Computed values

Compound; Space group; Case; Functional; Remark; Result
SeO2; Pmc21; F substituting for O (F_O) (site 1 of 3), 1 in every 16 substituted; PBE+D3(BJ); doubtful: the moment doesn't fit the electron count, so bands are partly filled on this k-mesh; "net spin magnetization integrated over the cell 0.778 μ_B; maximum spin magnetic moment on a single atom 0.060 μ_B"
Mo2SSe2Te; P3m1; neutral Se vacancy (site 2 of 2), 24-atom cell; PBE0; doubtful; "net spin magnetization integrated over the cell 0.500 μ_B; maximum spin magnetic moment on a single atom 0.223 μ_B"
In2SeS; -; Sb substituting for Se in a sheet, 1 in 8; DFT-PBEsol; -; "net spin magnetization integrated over the cell 1 μ_B; maximum spin magnetic moment on a single atom 0.169 μ_B"
HfSi4C5; I-4; B substituting for C (B_C) (next to 4 Si), 1 in every 20 substituted; DFT-PBEsol; doubtful: the moment doesn't fit the electron count, so bands are partly filled on this k-mesh; "net spin magnetization integrated over the cell 0.841 μ_B; maximum spin magnetic moment on a single atom 0.129 μ_B"
sellaite (MgF2); -; In substituting for Mg (In_Mg), 1 in every 8 substituted; DFT-r2SCAN; -; net spin magnetization integrated over the cell 1 μ_B
Ga5AlN6; R3; Fe substituting for Ga (Fe_Ga) (site 1 of 3), 20% Fe doping; vdW-DF-C09; -; "net spin magnetization integrated over the cell 5 μ_B; maximum spin magnetic moment on a single atom 3.852 μ_B"
GeTi3O8; Immm; neutral vacancy on the Ti sublattice (V_Ti) (site 1 of 2), periodic cell with 36 atoms; DFT-r2SCAN; doubtful: the moment doesn't fit the electron count, so bands are partly filled on this k-mesh; "net spin magnetization integrated over the cell 3.779 μ_B; maximum spin magnetic moment on a single atom 0.661 μ_B"
ordered AlAs0.75P0.25; P-43m; Ni substituting for Al (Ni_Al), 1 in every 16 substituted; DFT (LDA); doubtful: the moment doesn't fit the electron count, so bands are partly filled on this k-mesh; "net spin magnetization integrated over the cell 1.892 μ_B; maximum spin magnetic moment on a single atom 0.916 μ_B"